DFT results

Compound	Space group	Theory	Volume per atom [Å^3/atom]
Y3Fe5Ge	Imma, no. 74	DFT-PBE	17.7